When the (O_N + C_N) complex in sinoite (Si2N2O) (charge +1, spin 1/2, about C1 symmetry, nucleus: Si with 1 O at 1.61 Å, 2 N at 1.72 to 1.73 Å and 1 C at 1.81 Å, 1.81 Å from the atom with the most spin) is calculated with HSE06 (remark: the isotropic part lacks core polarization), the isotropic ²⁹Si hyperfine coupling a is 32.4 MHz and the axial ²⁹Si hyperfine coupling b (A∥ = a + 2b) is -1.07 MHz.
When vanadium on the Si site complexed with Mg on the Si site in 4H-SiC (4H polytype, charge +1, spin 1, on the hexagonal site of Si and the quasi-cubic site of Si, about Cs symmetry, nucleus: Si with 4 C at 1.84 to 1.88 Å, 1.84 Å from the atom with the most spin, mean of 2 alike) is calculated with PBEsol on HSE06 geometries (remark: the isotropic part lacks core polarization), the isotropic ²⁹Si hyperfine coupling a is 8.70 MHz and the axial ²⁹Si hyperfine coupling b (A∥ = a + 2b) is 0.25 MHz.
When Se on N's site in beta-Si3N4 [P63/m] (charge +2, spin 1/2, on the N site with 3 Si at a mean 1.73 Å, about C3h symmetry, nucleus: Si with 3 N at 1.68 to 1.69 Å and 1 Se at 2.25 Å, 2.25 Å from the atom with the most spin, mean of 3 alike) is calculated with r²SCAN on HSE06 geometries (remark: the isotropic part lacks core polarization), the isotropic ²⁹Si hyperfine coupling a is 8.90 MHz and the axial ²⁹Si hyperfine coupling b (A∥ = a + 2b) is 0.51 MHz.
When the (Mn_i + Ga_Si) complex in diamond cubic Si [Fd-3m] (charge +1, spin 5/2, about C3v symmetry, nucleus: Si with 4 Si at 2.35 to 2.36 Å, 4.48 Å from the atom with the most spin, mean of 6 alike) is calculated with HSE06 (remark: the isotropic part lacks core polarization), the isotropic ²⁹Si hyperfine coupling a is -1.24 MHz and the axial ²⁹Si hyperfine coupling b (A∥ = a + 2b) is -0.24 MHz.
We ran DD-PBE0 on HSE06 geometries on the (Si_Hf + Lu_Hf) complex in baddeleyite-type HfO2 (charge 0, spin 1/2, about C1 symmetry, nucleus: Si with 5 O at 1.67 to 1.84 Å, part of the defect, 2.95 Å from the atom with the most spin) (remark: a lower, rearranged state exists; the isotropic part lacks core polarization) and found that its isotropic ²⁹Si hyperfine coupling a is 18.1 MHz and its axial ²⁹Si hyperfine coupling b (A∥ = a + 2b) is -0.41 MHz.
When the (H_i + Y_Hf) complex in HfSiO4 [I41/amd] (charge +1, spin 1/2, about C1 symmetry, nucleus: Si with 4 O at 1.60 to 1.68 Å, 1.68 Å from the atom with the most spin) is calculated with r²SCAN on HSE06 geometries (remark: the isotropic part lacks core polarization), the isotropic ²⁹Si hyperfine coupling a is 20.0 MHz and the axial ²⁹Si hyperfine coupling b (A∥ = a + 2b) is -0.44 MHz.
When the (Hf_Si + B_Si) complex in alpha-quartz SiO2 (charge 0, spin 1/2, about C1 symmetry, nucleus: Si with 4 O at 1.60 to 1.61 Å, 4.26 Å from the atom with the most spin) is calculated with HSE06 (remark: the isotropic part lacks core polarization), the isotropic ²⁹Si hyperfine coupling a is -1.40 MHz and the axial ²⁹Si hyperfine coupling b (A∥ = a + 2b) is -0.23 MHz.
When the (Ga_Si + Ga_Si) complex in zinc-blende Si0.5Ge0.5 (an ordered alloy, charge -1, spin 1/2, about C2v symmetry, nucleus: Si with 4 Ge at 2.37 to 2.41 Å, 2.37 Å from the atom with the most spin, mean of 2 alike) is calculated with HSE06 (remark: the cell is far too small for this state; the isotropic part lacks core polarization), the isotropic ²⁹Si hyperfine coupling a is 6.21 MHz and the axial ²⁹Si hyperfine coupling b (A∥ = a + 2b) is -1.05 MHz.